compound; symmetry; theory; enthalpy of formation [eV atom⁻¹]
Ti3Te4; R-3m; r2SCAN+rVV10; -0.69